{"formula": "gas-phase abstraction Ru(MeCp)2 + O → Ru(cyclo[C(CH2)CHCHCHCH])(MeCp) + OH", "xc": "transition-state theory with Eckart tunneling on r²SCAN-D4//ωB97X-D3(BJ)", "remark": "not checked against measurements; a lower saddle may exist", "log₁₀ of the rate coefficient in cm³ molecule⁻¹ s⁻¹ at 100 °C in the high-pressure limit": -9.2, "log₁₀ of the rate coefficient in cm³ molecule⁻¹ s⁻¹ at 200 °C in the high-pressure limit": -9.2, "log₁₀ of the rate coefficient in cm³ molecule⁻¹ s⁻¹ at 300 °C in the high-pressure limit": -9.2, "log₁₀ of the rate coefficient in cm³ molecule⁻¹ s⁻¹ at 400 °C in the high-pressure limit": -9.2}
{"formula": "vapor-phase conversion of RhCl₃ and BBr₃ into RhBrCl₂ and BBr₂Cl by exchange of ligands", "xc": "transition-state theory with Eckart tunneling on PBE0-D3(BJ)//ωB97X-D3(BJ)", "remark": "not checked against measurements; in ωB97M-V at 300 °C it's limited by collisions, so only an upper bound; a ground state's spin is unsure; a lower saddle may exist; overstated, as the saddle lies below the reactants", "log₁₀ of the rate coefficient in cm³ molecule⁻¹ s⁻¹ at 100 °C in the high-pressure limit": -9.7, "log₁₀ of the rate coefficient in cm³ molecule⁻¹ s⁻¹ at 200 °C in the high-pressure limit": -9.6, "log₁₀ of the rate coefficient in cm³ molecule⁻¹ s⁻¹ at 300 °C in the high-pressure limit": -9.6, "log₁₀ of the rate coefficient in cm³ molecule⁻¹ s⁻¹ at 400 °C in the high-pressure limit": -9.6}
{"formula": "insertion Nb(CH₃)₃Cl₂(g) + SiF₂(g) → Nb(SiF₂CH₃)(CH₃)₂Cl₂(g)", "xc": "transition-state theory with Eckart tunneling on PW6B95-D3(BJ)//ωB97X-D3(BJ)", "remark": "the same calculation in ωB97M-V missed its lab check on rates; overstated, as the saddle lies below the reactants; may be far slower at low pressure", "log₁₀ of the rate coefficient in cm³ molecule⁻¹ s⁻¹ at 100 °C in the high-pressure limit": -12.4, "log₁₀ of the rate coefficient in cm³ molecule⁻¹ s⁻¹ at 200 °C in the high-pressure limit": -12.6, "log₁₀ of the rate coefficient in cm³ molecule⁻¹ s⁻¹ at 300 °C in the high-pressure limit": -12.7, "log₁₀ of the rate coefficient in cm³ molecule⁻¹ s⁻¹ at 400 °C in the high-pressure limit": -12.8}